Formula & System & Functional & Remark & Result \\
\hline
GaAs0.5625P0.3125Sb0.125/Al0.5625Ga0.4375As0.9375P0.0625 on GaAs(001) & - & HSE06 + spin-orbit coupling & - & conduction band offset of Al0.5625Ga0.4375As0.9375P0.0625 with respect to GaAs0.5625P0.3125Sb0.125 0.159 eV; valence band offset of GaAs0.5625P0.3125Sb0.125 with respect to Al0.5625Ga0.4375As0.9375P0.0625 0.443 eV; computed E_g(GaAs0.5625P0.3125Sb0.125) 1.354 eV; computed E_g(Al0.5625Ga0.4375As0.9375P0.0625) 1.956 eV \\
Hg0.625Zn0.0625Mg0.3125S/MgS0.25Se0.6875Te0.0625 interface, pseudomorphic on CdS(001) & - & HSE06 + spin-orbit coupling & - & conduction band offset of MgS0.25Se0.6875Te0.0625 with respect to Hg0.625Zn0.0625Mg0.3125S 1.556 eV; valence band offset of Hg0.625Zn0.0625Mg0.3125S with respect to MgS0.25Se0.6875Te0.0625 0.198 eV; computed E_g(Hg0.625Zn0.0625Mg0.3125S) 1.473 eV; computed E_g(MgS0.25Se0.6875Te0.0625) 3.227 eV \\
stannite Cu2CdSnTe4(101)/orthorhombic cesium lead bromide (010) heterojunction & - & r2SCAN+rVV10 with HSE06 band edges & - & valence band offset of Cu2CdSnTe4 with respect to CsPbBr3 0.95 eV \\
MoPt2Si3 on ZnTe(110) & - & DFT-r2SCAN & - & interfacial energy 1.11 J m⁻² \\
Au3Pt on amorphous Al2O3 & - & DFT-r2SCAN & a learned potential made the glass & vacuum work function of the electrode cleaved from the insulator 5.319 eV; work of separation with slabs frozen at the interface geometry 0.669 J m⁻² \\
C2/m Pt3Si(110) on Cmcm MgTi2O5(110) & - & r2SCAN+rVV10 & - & shortest film–substrate distance 1.71 Å; interfacial dipole energy 1.12 eV \\
tetragonal zirconia(100)/M'-GdTaO4(001) heterojunction & - & r2SCAN+rVV10 with HSE06 band edges & 4f levels left out & valence band offset of ZrO2 with respect to GdTaO4 0.29 eV; conduction band offset of ZrO2 with respect to GdTaO4 0.38 eV \\
P63/mmc WSe2(0001) on I41/amd BaCu2O2(100) & - & r2SCAN+rVV10 & - & separation work 0.53 J m⁻²; shortest film–substrate distance 2.45 Å; interfacial dipole energy 0.38 eV \\
gallium arsenide (110) contacted by niobium & - & DFT-r2SCAN & - & interfacial energy -0.18 J m⁻² \\
Pm-3m ThTe(110) on Cmc21 Si2N2O(110) & - & r2SCAN+rVV10 & - & shortest film–substrate distance 2.19 Å; interfacial dipole energy -2.45 eV \\
silicon(110) contacted by trichromium silicide, with Ge segregation & - & DFT-r2SCAN & - & interfacial energy 1.78 J m⁻² \\
Au(001) on Si3N4(10−10) (β-silicon nitride structure) & - & r2SCAN+rVV10 with HSE06 band edges & - & n-type barrier height 4.03 eV \\
aluminum(111)–orthorhombic perovskite-type lanthanum scandate (100) interface & - & r2SCAN+rVV10 & - & interfacial distance 2.10 Å \\
trigonal lanthanum oxide (0001) with an orthorhombic Ba2ZnSb2(110) overlayer & - & r2SCAN+rVV10 & - & separation work 0.52 J m⁻²; shortest film–substrate distance 2.53 Å; interfacial dipole energy -0.58 eV \\
hafnium oxide (010) (Pbca)/monoclinic lanthanum disilicate (011) heterojunction & - & r2SCAN+rVV10 with HSE06 band edges & - & valence band offset of HfO2 with respect to La2Si2O7 -1.99 eV; conduction band offset of HfO2 with respect to La2Si2O7 -2.93 eV \\
C_Ge or C_Si substitutional defect at the NiSi0.5Ge0.5(10-1)/Si0.5Ge0.5(111) interface & 1.88×10¹⁴ atoms/cm² & DFT-HSE06 & another sort of site lies lower; a nearly equal site gives another shift; this method puts another site lower; an idealized interface; the same calculation in r2SCAN failed its lab check & energy change on moving the impurity from the main interface site to the Ge site in the bulk of Si0.5Ge0.5 0.34 eV; relative energy ΔE at the substitutional Si site in the third atomic layer of Si0.5Ge0.5 (main interface site taken as zero) 0.10 eV; E(Ge site, 1st atomic layer of Si0.5Ge0.5) − E(main interface site) -0.15 eV; ΔE (interface interstitial minus main interface site) -0.45 eV; E(Si site, 1st atomic layer of NiSi0.5Ge0.5) − E(main interface site) 0.00 eV; energy change on moving the impurity from the main interface site to the Si site in the bulk of NiSi0.5Ge0.5 1.81 eV \\